{"formula": "Al2Pt3Sc", "sg": "P63/mmc", "xc": "PET-MAD-S 1.6 (machine-learned potential)", "elastic constant C44 [GPa]": 74.21, "Poisson's ratio from the Hill-averaged bulk and shear moduli": 0.287, "polycrystalline longitudinal sound velocity [km s⁻¹]": 4.690, "polycrystalline shear wave velocity [km s⁻¹]": 2.563, "Debye temperature from elastic wave velocities [K]": 337.7}